[r2SCAN meta-GGA] Ca3Pt2Ga9 [No. 12], neutral calcium antisite on the platinum site, 28-atom supercell: density of states N(E) averaged over approximately EF ± 0.4 eV = 0.247 states/eV per atom
[MS-PBEl] hexagonal Pd2Ge [No. 189], aluminum-for-palladium substitution (4-fold site), Al doping level: 16.7%: density of states N(E) averaged over approximately EF ± 0.4 eV = 0.416 states/eV per atom
[optB88-vdW] Sr2Au3AgAl4 [No. 21]: density of states N(E) averaged over approximately EF ± 0.4 eV = 0.476 states/eV per atom
[r2SCAN+SOC] Ti5NbAl2C4 [No. 156]: density of states N(E) averaged over approximately EF ± 0.4 eV = 0.318 states/eV per atom
[DFT (PBEsol)] Ba2PtInO6 [No. 225], phosphorus-for-oxygen substitution, 1 out of 24: density of states N(E) averaged over approximately EF ± 0.4 eV = 0.505 states/eV per atom
[r2SCAN meta-GGA] Ta2CrB2 [P4/mbm], Ti substituting for Cr, 1 in 6: density of states N(E) averaged over approximately EF ± 0.4 eV = 0.288 states/eV per atom
[DFT (PBEsol)] Ti2W4CN5 [No. 156], chlorine-for-carbon substitution, 1 out of 4: density of states N(E) averaged over approximately EF ± 0.4 eV = 0.367 states/eV per atom
[HISS] BaMg4Pd [No. 51], neutral palladium vacancy defect, 24-atom supercell: density of states N(E) averaged over approximately EF ± 0.4 eV = 0.511 states/eV per atom